| formula | symmetry | case | method | remark | surface formation energy [J/m²] |
|---|---|---|---|---|---|
| Sr8LaZr7O24 | P-1 | (201) surface | r²SCAN | - | 1.11 |
| NiGe2 | Cmce | (201) surface, spin polarization neglected | RPBE | - | 0.64 |
| Ni6ZnGa8 | R-3 | (11-23) surface, spin polarization neglected | r²SCAN | - | 1.43 |
| Zr8CO3 | C2/m | (001) surface | r²SCAN | - | 1.78 |
| CdAu4Ge2S7 | Cc | (110) surface | r²SCAN | perhaps lowered by a distortion | 0.21 |
| AlSe | R3m | (0001) surface | r²SCAN | - | 0.03 |
| Cu2CdGeTe2S2 | C2 | (100) surface | r²SCAN | may be polar | 0.77 |
| ordered Mg0.875Zn0.125Ga2SiAs4 | I-42m | (103) surface | r²SCAN | - | 0.80 |
| K2MnV2O7 | P-421m | (102) surface | r2SCAN+U | - | 0.42 |
| Tb2Ir2Be | C2/c | (001) surface | r²SCAN | - | 1.52 |
| Sr15HgCo8Nb8O48 | I-4 | (100) surface, no spin | r2SCAN+U | - | 1.51 |
| Rh2GaGe2 | P-3m1 | (11-20) surface | r²SCAN | - | 1.05 |
| Nb2CuSi2 | P4/mbm | (211) surface | r²SCAN | - | 1.76 |
| Ca2BiVO6 | Cmc21 | (221) surface | r²SCAN | - | 0.75 |
| La2W2O9 | P-1 | (120) surface | r²SCAN | - | 0.68 |
| Ti2GaSi3 | Amm2 | (110) surface | r²SCAN | - | 1.77 |